{"compound": "a-SiO2 (4.1 OH/nm²)", "system": "reaction O-H* + HfCp(OMe)3 → O-Hf(C5H5)(OMe)2* + MeOH (HfCp(OMe)3 = (cyclopentadienyl)trimethoxohafnium) at a full inhibitor layer of acetic acid (bound by AcOH + OH* → C2H3O2* + H2O; 3.4 per nm²), 10 Pa gas pressure, 1.45 nm² cell", "method": "transition-state theory on rev-vdW-DF2//r2SCAN+rVV10", "remark": "not checked against measurements; one patch of a glass that a learned potential made; the slab has a lower form; with estimated vibrations", "Arrhenius activation energy of the reaction from the adsorbed state (250 °C) [eV]": 0.51, "log10 of the rate constant of the reaction from the adsorbed state in s⁻¹ (250 °C)": 8.2, "log10 of the reverse rate constant in s⁻¹ (250 °C)": 10.8, "log10 of the reaction probability per collision (250 °C)": -9.4}